DFT results

## polar o-phase (Pca21) HfO₂ (010) film with 6 layers of metal ions and vacuum on both sides, polar axis c, 2×1 cell, bare, doped with 1 Al for Hf and 1 interstitial H per 53 Å² cell, dopants in the middle layers
r2SCAN+rVV10 results
remark: not checked against measurements; its sign can depend on which middle layer the dopants took
ΔE_vac(doped) − ΔE_vac(undoped), both taken as the originally higher-E_vac face minus the originally lower one: -0.55 eV

## a free-standing (001) film of 6 cation layers cut from polar orthorhombic (Pca21) ZrO2, polar axis c, 1×2 cell, with 2 × (OH⁻ added on the positive face and H⁺ added on the negative face), doped with 2 Lu for Zr and 1 O vacancy per 53 Å² cell, dopants in the middle layers
LDA on r2SCAN+rVV10 geometries results
remark: not checked against measurements; the doped film is only metastable; includes a rearrangement of a face; sensitive to the arrangement of H; its sign can depend on which middle layer the dopants took
change in vacuum-level discontinuity on dopant incorporation (surface with positive polarization charge minus surface with negative polarization charge): -1.32 eV

## polar o-phase (Pca21) ZrO₂ (111) film with 6 layers of metal ions and vacuum on both sides, polar axis c, with 1 × (OH⁻ added on the positive face and H⁺ added on the negative face), doped with 1 Si for Zr per 46 Å² cell, dopants in the outermost cation layer at the polarization's negative face
PBEsol on r2SCAN+rVV10 geometries results
remark: not checked against measurements; includes a lasting rearrangement of the host; sensitive to the arrangement of H
change in vacuum-level discontinuity on dopant incorporation (surface with positive polarization charge minus surface with negative polarization charge): -0.77 eV

## wurtzite ZnO (0001) slab model (space group P63mc, 7 cation layers, no substrate), 2×2 cell, with 2 × (OH⁻ added on the positive face and H⁺ added on the negative face), doped with 1 In for Zn and 1 N for O per 36 Å² cell, dopants in the outermost cation layer at the polarization's positive face
PBEsol on r2SCAN+rVV10 geometries results
remark: not checked against measurements; sensitive to the arrangement of H
change in vacuum-level discontinuity on dopant incorporation (surface with positive polarization charge minus surface with negative polarization charge): 1.24 eV

## a free-standing (-111) film of 6 cation layers cut from monoclinic (P21/c) Hf0.5Zr0.5O2, Hf and Zr in alternate planes, with 2 H2O taken up on each face, doped with 2 La for Hf and 1 O vacancy per 44 Å² cell, dopants in the middle layers
r2SCAN on r2SCAN+rVV10 geometries results
remark: not checked against measurements; sensitive to the arrangement of H; its sign can depend on which middle layer the dopants took
ΔE_vac(doped) − ΔE_vac(undoped), both taken as the originally higher-E_vac face minus the originally lower one: -0.32 eV

## polar o-phase (Pca21) ZrO₂ (111) film with 6 layers of metal ions and vacuum on both sides, polar axis c, with 1 × (OH⁻ added on the positive face and H⁺ added on the negative face), doped with 1 Sr for Zr and 1 O vacancy per 46 Å² cell, dopants in the outermost cation layer at the polarization's negative face
LDA on r2SCAN+rVV10 geometries results
remark: not checked against measurements; includes a lasting rearrangement of the host; sensitive to the arrangement of H
change in vacuum-level discontinuity on dopant incorporation (surface with positive polarization charge minus surface with negative polarization charge): 0.72 eV

## polar o-phase (Pca21) HfO₂ (111) film with 6 layers of metal ions and vacuum on both sides, polar axis c, with 1 × (OH⁻ added on the positive face and H⁺ added on the negative face), doped with 1 Si for Hf per 45 Å² cell, dopants in the outermost cation layer at the polarization's positive face
PBEsol on r2SCAN+rVV10 geometries results
remark: not checked against measurements; sensitive to the arrangement of H
change in vacuum-level discontinuity on dopant incorporation (surface with positive polarization charge minus surface with negative polarization charge): -0.27 eV

## wurtzite ZnO (0001) slab model (space group P63mc, 7 cation layers, no substrate), 2×2 cell, with 2 × (OH⁻ added on the positive face and H⁺ added on the negative face), doped with 2 N for O and 1 O vacancy per 36 Å² cell, dopants in the middle layers
r2SCAN+rVV10 results
remark: not checked against measurements; unsure, as the film's gap is nearly or fully closed in r2SCAN+rVV10; sensitive to the arrangement of H; its sign can depend on which middle layer the dopants took
change in vacuum-level discontinuity on dopant incorporation (surface with positive polarization charge minus surface with negative polarization charge): 0.07 eV

## a free-standing (001) film of 6 cation layers cut from polar orthorhombic (Pca21) Hf0.5Zr0.5O2, polar axis c, Hf and Zr in alternate planes, 1×2 cell, with 2 × (OH⁻ added on the positive face and H⁺ added on the negative face), doped with 1 Mg for Hf and 1 O vacancy per 53 Å² cell, dopants in the middle layers
PBEsol on r2SCAN+rVV10 geometries results
remark: not checked against measurements; the doped film is only metastable; includes a rearrangement of a face; sensitive to the arrangement of H; its sign can depend on which middle layer the dopants took
change in vacuum-level discontinuity on dopant incorporation (surface with positive polarization charge minus surface with negative polarization charge): -0.38 eV

## a free-standing (-111) film of 6 cation layers cut from monoclinic (P21/c) HfO2, with 2 H2O taken up on each face, doped with 2 Y for Hf and 1 O vacancy per 44 Å² cell, dopants in the outermost cation layer
r2SCAN+rVV10 results
remark: not checked against measurements; includes a lasting rearrangement of the host; sensitive to the arrangement of H
doping-induced change in the vacuum level difference (dopant-side surface minus opposite surface): -0.42 eV

## a free-standing (001) film of 6 cation layers cut from polar orthorhombic (Pca21) Hf0.5Zr0.5O2, polar axis c, Hf and Zr in alternate planes, 1×2 cell, with 2 × (OH⁻ added on the positive face and H⁺ added on the negative face), doped with 1 Y for Hf and 1 interstitial H per 53 Å² cell, dopants in the outermost cation layer at the polarization's positive face
PBEsol on r2SCAN+rVV10 geometries results
remark: not checked against measurements; includes a lasting rearrangement of the host; sensitive to the arrangement of H
change in vacuum-level discontinuity on dopant incorporation (surface with positive polarization charge minus surface with negative polarization charge): -0.52 eV

## a free-standing (0001) film of 7 cation layers cut from wurtzite (P63mc) GaN, 2×2 cell, with 3 × (OH⁻ added on the positive face and H⁺ added on the negative face), doped with 1 In for Ga per 35 Å² cell, dopants in the outermost cation layer at the polarization's negative face
LDA on r2SCAN+rVV10 geometries results
remark: not checked against measurements; sensitive to the arrangement of H
change in vacuum-level discontinuity on dopant incorporation (surface with positive polarization charge minus surface with negative polarization charge): 0.02 eV

## polar o-phase (Pca21) HfO₂ (111) film with 6 layers of metal ions and vacuum on both sides, polar axis c, with 1 × (OH⁻ added on the positive face and H⁺ added on the negative face), doped with 1 La for Hf and 1 interstitial H per 45 Å² cell, dopants in the outermost cation layer at the polarization's positive face
r2SCAN on r2SCAN+rVV10 geometries results
remark: not checked against measurements; includes a lasting rearrangement of the host; sensitive to the arrangement of H
change in vacuum-level discontinuity on dopant incorporation (surface with positive polarization charge minus surface with negative polarization charge): -0.73 eV

## polar o-phase (Pca21) Hf₀.₅Zr₀.₅O₂ (111) film with 6 layers of metal ions and vacuum on both sides, polar axis c, Hf and Zr in alternate planes, with 1 × (OH⁻ added on the positive face and H⁺ added on the negative face), doped with 1 Ti for Hf per 45 Å² cell, dopants in the outermost cation layer at the polarization's positive face
r2SCAN+rVV10 results
remark: not checked against measurements; sensitive to the arrangement of H
change in vacuum-level discontinuity on dopant incorporation (surface with positive polarization charge minus surface with negative polarization charge): 0.09 eV

## m-ZrO₂ (1̄11) slab in vacuum (P21/c, 6 cation layers), with 2 H2O taken up on each face, doped with 2 Y for Zr and 1 O vacancy per 44 Å² cell, dopants in the outermost cation layer
r2SCAN+rVV10 results
remark: not checked against measurements; sensitive to the arrangement of H
doping-induced change in the vacuum level difference (dopant-side surface minus opposite surface): -1.45 eV

## m-Hf₀.₅Zr₀.₅O₂ (1̄11) slab in vacuum (P21/c, 6 cation layers), Hf and Zr in alternate planes, with 2 H2O taken up on each face, doped with 1 Ge for Hf per 44 Å² cell, dopants in the second cation layer at the face with the higher vacuum level before doping
PBEsol on r2SCAN+rVV10 geometries results
remark: not checked against measurements; sensitive to the arrangement of H
ΔE_vac(doped) − ΔE_vac(undoped), both taken as the originally higher-E_vac face minus the originally lower one: 0.01 eV